Mg5Cd2NiO8 (P4/mmm) by r²SCAN+U -> calculated density 5.28 g/cm^3, energy relative to the most stable decomposition products 102 meV/atom
LiSbO2 (C2/c) by DFT (r2SCAN) -> V/N 16 Å³ per atom
barium manganese arsenide (I4/mmm) by r²SCAN+rVV10 -> G-modulus 32 GPa, modulus of elasticity 80 GPa
BaNi2P4 (barium nickel phosphide) (Fddd) by DFT (r2SCAN) -> V/N 17 Å³ per atom
LiHf6Zr10O29N (P1) by DFT (r2SCAN) -> enthalpy of formation -3.5 eV atom⁻¹
SrZn4Te5 (strontium zinc telluride) (P2_13) by hybrid DFT (HSE06) -> calculated lowest direct bandgap 2.20 eV
spinel Ge2SiN4 by hybrid DFT (HSE06) -> calculated band gap E_g 3.0 eV
CaCo2Ge2 (calcium cobalt germanide) (I4/mmm) by DFT (r2SCAN) (remark: the magnetic order is undecided) -> net spin moment 0.0 Bohr magnetons per atom